Computed values

Ta2PSbS2 [Cm] by GGA-PBEsol (remark: doubtful: the average over energy may be far from the value at the Fermi level itself, and can even change the other way) => electronic density of states near the Fermi level (within about 0.4 eV) 0.366 states/eV per atom
ordered Ba1.5Sr0.5Sb [Immm, no. 71] by GGA-PBE => electronic density of states near the Fermi level (within about 0.4 eV) 0.530 states/eV per atom
LiAl3 [I4/mmm] by DFT-LDA => electronic density of states near the Fermi level (within about 0.4 eV) 0.333 states/eV per atom
TaNb5C3N3 [P-62m], 2 + 2 superlattice by r²SCAN => electronic density of states near the Fermi level (within about 0.4 eV) 0.369 states/eV per atom
NiC [Cmcm, no. 63] by GGA-PBEsol => electronic density of states near the Fermi level (within about 0.4 eV) 0.542 states/eV per atom
NbTiSiGe [Pmm2, no. 25] by r²SCAN => electronic density of states near the Fermi level (within about 0.4 eV) 0.540 states/eV per atom
NbTaCN [P3m1, no. 156] by revPBE => electronic density of states near the Fermi level (within about 0.4 eV) 0.497 states/eV per atom
ordered TaTiSi1.5Ge0.5 [Pmm2, no. 25], superlattice period 2 + 2 by MS2 => electronic density of states near the Fermi level (within about 0.4 eV) 0.463 states/eV per atom
rhombohedral FeBiO3 [R3c, no. 161] by GGA-PBE (remark: not the ground state) => electronic density of states near the Fermi level (within about 0.4 eV) 0.548 states/eV per atom, spin polarisation in the vicinity of the Fermi level -48.66 %, maximum atom-resolved spin moment 3.371 μB [lab value: ordered moment 3.8 μB (for Fe, approximate)]
fcc Ag by GGA-PBE => electronic density of states near the Fermi level (within about 0.4 eV) 0.266 states/eV per atom, Drude ħω_p (rms average over x, y and z) 9.093 eV, mean ρ_0 × λ over crystal directions 8.680 10⁻¹⁶ Ω m² [lab value: plasma energy 9.12 eV (Drude model)]
Nb3In [Pm-3n, no. 223] by GGA-PBEsol (remark: doubtful: the average over energy may be far from the value at the Fermi level itself, and can even change the other way) => electronic density of states near the Fermi level (within about 0.4 eV) 1.320 states/eV per atom
LaPd2Sb2 [P4/nmm] by r²SCAN => electronic density of states near the Fermi level (within about 0.4 eV) 0.387 states/eV per atom
Ga2NAs [Pmn21, no. 31] by GGA-PBEsol => electronic density of states near the Fermi level (within about 0.4 eV) 0.095 states/eV per atom
MnCoPt3Ni3 [Pmm2], 1 + 1 superlattice by WC => electronic density of states near the Fermi level (within about 0.4 eV) 1.192 states/eV per atom, spin polarisation in the vicinity of the Fermi level -32.00 %, maximum atom-resolved spin moment 3.325 μB
MnP-type PtGe [Pnma] by DFT-LDA => electronic density of states near the Fermi level (within about 0.4 eV) 0.294 states/eV per atom
Sn2Co4VTi [P4/mmm, no. 123], superlattice period 1 + 1 by LDA (VWN) (remark: doubtful) => electronic density of states near the Fermi level (within about 0.4 eV) 0.899 states/eV per atom, spin polarisation in the vicinity of the Fermi level 10.52 %
Hf4CN [I-4m2, no. 119] by GGA-PBEsol => electronic density of states near the Fermi level (within about 0.4 eV) 0.448 states/eV per atom
ordered Ta0.5Nb0.5Se0.5S0.5Te [P3m1, no. 156], superlattice period 1 + 1 by r2SCAN+D3(BJ) (remark: doubtful: the average over energy may be far from the value at the Fermi level itself, and can even change the other way) => electronic density of states near the Fermi level (within about 0.4 eV) 0.693 states/eV per atom
Sn4CuAu3 [P2/m, no. 10] by r2SCAN+rVV10 => electronic density of states near the Fermi level (within about 0.4 eV) 0.333 states/eV per atom
CoMnP4 [P2/m, no. 10] by DFT-LDA => electronic density of states near the Fermi level (within about 0.4 eV) 0.399 states/eV per atom, spin polarisation in the vicinity of the Fermi level -13.17 %, maximum atom-resolved spin moment 0.359 μB
A15 Nb3Sb by DFT-LDA => electronic density of states near the Fermi level (within about 0.4 eV) 0.611 states/eV per atom
NbTiN2 [P-3m1] by GGA-PBE => electronic density of states near the Fermi level (within about 0.4 eV) 0.620 states/eV per atom
ordered ZrTa0.5Nb0.5N2 [Cm, no. 8], superlattice period 1 + 1 by r²SCAN => electronic density of states near the Fermi level (within about 0.4 eV) 0.336 states/eV per atom
NbZrN2 [P-6m2, no. 187] by GGA-PBE => electronic density of states near the Fermi level (within about 0.4 eV) 0.389 states/eV per atom
Co2SSe [P-6m2] by r²SCAN => electronic density of states near the Fermi level (within about 0.4 eV) 0.699 states/eV per atom